We ran rev-vdW-DF2//PBE0-D3(BJ) on the gas-phase reaction CH3C(CH2)CH3 → CH3CCH2 + CH3 (remark: not checked against measurements) and found that its reaction enthalpy at 298 K is 403.6 kJ/mol. When wurtzite AlN with 16.7% Mg and 16.7% Zr on the cation sublattice ((0001) film, +3% epitaxial strain, one Al₃₂Mg₈Zr₈N₄₈ SQS supercell) is calculated with r2SCAN+rVV10, the effective coordination number of Al is 3.9, the mean bond length of Al is 1.924 Å, the effective coordination number of Mg is 4.0, the mean bond length of Mg is 2.096 Å, the effective coordination number of Zr is 4.1 and the mean bond length of Zr is 2.091 Å. We ran r2SCAN+rVV10 on the reaction CH3S* → CH3* + S* at a full inhibitor layer of methanethiol (bound by MeSH → CH3S* + ½ H2; 8.1 per nm²) on clean W(110) (1.48 nm² periodic slab model) (remark: this method missed its lab check on layers' densities and losses; other bonds change too; the products may lie far above their lowest places) and found that its reaction energy (to the adsorbed products) is 0.14 eV. We ran transition-state theory on rev-vdW-DF2//r2SCAN+rVV10 on Hf(NO3)4 adsorbed on a full inhibitor layer of acetic acid (bound by AcOH → C2H3O2* + ½ H2; 6.7 per nm²) on clean Cu(111) (A = 1.48 nm², P = 10 Pa) (remark: not checked against measurements; the adsorbed precursor has a lower state, perhaps behind a barrier; with estimated vibrations) and found that its log10 of the equilibrium fractional coverage by the intact molecule, ignoring reactions (250 °C) is -9.1. We ran PBEsol + non-self-consistent spin-orbit coupling on rescaled r2SCAN geometries on a suspended 0.98 nm diameter [111]-oriented nanowire of Ag in #225 (31 atoms per unit cell, T = 300 K, transport along the wire axis) (remark: not checked against measurements) and found that its ballistic conductance (Fermi level shifted by -0.2 eV) is 3.37 G₀, its ballistic conductance (Fermi level shifted by -0.1 eV) is 6.10 G₀, its ballistic conductance (Fermi level shifted by +0.1 eV) is 4.79 G₀ and its ballistic conductance (Fermi level shifted by +0.2 eV) is 5.00 G₀. We ran DFT-r2SCAN on the oxygen-nitrogen pair (Oᵢ–Nᵢ) in 4H-SiC (4H structure, charge state +1, at the carbon site coordinated by 4 silicon atoms at 1.89 Å) (remark: such values missed their lab check; the frozen core may make Si's shifts 10 to 20% too large) and found that its initial-state Si 2p binding-energy shift from the perfect crystal (one atom 1.3 Å from the defect's centre) is 0.66 eV, its initial-state Si 2p binding-energy shift from the perfect crystal (mean over 2 atoms 2.5 Å from the defect's centre) is 0.11 eV, its initial-state Si 2p binding-energy shift from the perfect crystal (one atom 2.7 Å from the defect's centre) is 1.02 eV, its initial-state Si 2p binding-energy shift from the perfect crystal (one atom 3.1 Å from the defect's centre) is 0.23 eV, its initial-state Si 2p binding-energy shift from the perfect crystal (one atom 3.2 Å from the defect's centre) is 0.50 eV and its initial-state Si 2p binding-energy shift from the perfect crystal (mean over 2 atoms 3.7 Å from the defect's centre) is 0.23 eV. When a substitutional cerium atom (Ce_C) in cubic diamond (C) (defect charge +2, concentration 1e20 cm⁻³, carrier-phonon scattering not included) is calculated with r2SCAN + T-matrix and Boltzmann transport (remark: this method missed its lab check on dopants that give free carriers), the lattice thermal conductivity at 200 K is 503 W/(m K), the lattice thermal conductivity at 400 K is 344 W/(m K) and the lattice thermal conductivity at 600 K is 321 W/(m K). We ran transition-state theory on r2SCAN+rVV10 (no better than guessing on published processes) on the initial uptake of tricarbonyl(trimethylenemethane)ruthenium after the inhibitor acetic acid (100 Pa; a layer with a one-molecule gap in each cell wherever it stays) on wurtzite CoO(0001) with 5.7 bridging OH per nm² (a model of cobalt's native oxide) versus amorphous SiO2 with 4.1 OH per nm² (p_precursor = 10 Pa) (remark: this method missed its lab check on sticking probabilities; first steps on ideal surfaces, not a film's selectivity; one patch of a glass that a learned potential made; the limits are for a further step that takes 1 s or no time; the reference surface relaxed to a lower form; the slab has a lower form; this approach missed its lab check on selectivity; uptake on oxidised Co may be too high) and found that its lower limit of log10 of the uptake rate on oxidised Co over that on SiO2 (250 °C) is -0.9 and its upper limit of log10 of the uptake rate on oxidised Co over that on SiO2 (250 °C) is 1.4.